Simulation summary

* PbSnO₃ [R3̄], +1.5% uniaxial strain along [1-100]: SevenNet-l3i5 (machine-learned potential) strain energy 1.184 meV per atom, longitudinal stress in uniaxial tension (+) or compression (−) 1.463 GPa
* Cs₂Te₅ [C2/m]: DFT (PBEsol) lowest optical-branch frequency at the BZ center (negative for an imaginary mode) 43.19 cm-1
* BaAgNiAl₅ [Imm2]: r2SCAN meta-GGA formation energy per atom -0.33 eV per atom
* MoO₃-II [P2₁/m], -0.5% biaxial strain in the (001) plane: rev-vdW-DF2 optical absorption threshold at 10 per micron 2.931 eV, 589 nm reflectivity 23.55 %, n(589 nm) 2.885, optical constant k at λ = 589 nm 0.000, n(193 nm) 1.788, optical constant k at λ = 193 nm 0.992 [lab value: unstrained MoO3 (Pnma): refractive index = 2.3]
* Sn₈Si₇C [R3m], at 4 GPa: HSE12 theoretical band gap 0.00 eV
* InAl₂N₂P [P3m1]: PET-OMAD-S (machine-learned potential) bulk modulus 120 GPa
* RuCu₄Au₄ [I4/mmm]: DFT (PBEsol) formation energy per atom 0.15 eV per atom
* Pt₂Co₄Pd [R3m]: TM DOS near E_F (about ±0.2 eV) 1.012 states/eV per atom, spin polarization ratio near the Fermi energy -67.04 %, maximum local spin moment 1.976 Bohr magnetons
* HfGeO₄ [C2/m]: GW (G0W0 from HSE06) optical absorption threshold at 10 per micron 7.349 eV, 589 nm reflectivity 8.231 %, n(589 nm) 1.805, optical constant k at λ = 589 nm 0.000, n(193 nm) 2.091, optical constant k at λ = 193 nm 0.001
* ZrCo₅ [F4̄3m], -1.2% uniaxial strain along [111]: DFT (PBEsol) strain energy 1.342 meV per atom, longitudinal stress in uniaxial tension (+) or compression (−) -2.897 GPa
* BaCe2O4 [Cmcm]: HSE06 hybrid DFT net magnetic moment μ 0.29 μB/atom
* HoSCl [Pmmn], at 2 GPa: HSE06+D3(BJ) net magnetic moment μ 1.33 μB/atom
* HfZrO4 [P-4m2], +1.2% biaxial strain in the (001) plane: DFT (PBEsol) static k value 107.0 [lab value: Hf0.5Zr0.5O2 (alloy, Pca21): static permittivity = 33.66 (at 100 kHz, 12 nm ALD ferroelectric film between TiN electrodes, annealed at 500 °C, from butterfly-shaped voltage sweep, capacitance-voltage)]
* LaAg₂Si₂ [I4/mmm]: HSE03 theoretical band gap 0.00 eV
* PtCo2 [Fd-3m]: BEEF-vdW theoretical band gap 0.00 eV
* LiCdInSe₃ [Cm], +3% biaxial strain in the (010) plane, other dimensions held: DFT (PBEsol) (remark: doubtful) hole effective mass m_h* harmonically averaged over directions 0.387 m0
* Zr₆GeSb₂ [P6̄2c]: r2SCAN meta-GGA (remark: doubtful: a label or description may not fit the structure that was computed) total energy minus that of the P6̄2m configuration in which 50% of pairs are unlike 84.30 meV per atom
* Au₃Cu₇ [C2/m]: HSE06 hybrid DFT DOS near E_F (about ±0.2 eV) 0.222 states/eV per atom
* Pb₄Mg₂Se₅Te [P3̄m1], -1.2% biaxial strain in the (11-20) plane: r2SCAN meta-GGA volume per atom 27.1 A^3/atom
* Sr₂SnAs₂ [Immm]: PET-OMAD-S (machine-learned potential) formation energy per atom -0.87 eV per atom
* C₅FeS₅ [C2/c], at 6 GPa: HSE06 hybrid DFT theoretical lowest direct bandgap 2.180 eV
* PdPtNi₂Ge₂ [P4mm]: SevenNet-0 (machine-learned potential) volume per atom 13.9 A^3/atom
* CaH2 [Fm-3m]: HSE06+BSE binding energy E_b of the lowest-energy direct exciton 0.531 eV, 589 nm reflectivity 14.74 %, n(589 nm) 2.247
* Fe₅RuPd₄ [Cmmm]: r2SCAN meta-GGA DOS near E_F (about ±0.2 eV) 0.784 states/eV per atom, spin polarization ratio near the Fermi energy -31.86 %, maximum local spin moment 3.167 Bohr magnetons
* TiSn₂NbSe₈ [P3m1], -1% biaxial strain in the (0001) plane: r²SCAN+D3(BJ) strain along the (0001) plane normal 0.601 %
* MgGeO₂ [I4mm]: r²SCAN+D3(BJ) volume per atom 14.4 A^3/atom
* MoAu5 [P-62m], +2% biaxial strain in the (0001) plane: DFT (PBEsol) volume per atom 17.0 A^3/atom
* C₉Cl₅N [P1̄]: RS-DDH (remark: doubtful: the k-mesh, or the interpolation on it, may be too coarse) theoretical lowest direct bandgap 4.639 eV
* Na2La2SbCl5 [I4/mmm]: HSE06+D3(BJ) theoretical lowest direct bandgap 0.477 eV
* Ir₅Co [C2/m], spins parallel: DFT (PBEsol) DOS near E_F (about ±0.4 eV) 1.144 states/eV per atom, spin polarization ratio near the Fermi energy 1.76 %, maximum local spin moment 0.837 Bohr magnetons
* Ti3Cu2Al [P4/mmm]: PET-OMat-S (machine-learned potential) volume per atom 15.0 A^3/atom
* C14 Nb₂Co₃Si: optB88-vdW (remark: doubtful: it includes the strain energy of another functional's geometry) formation energy per atom -0.43 eV per atom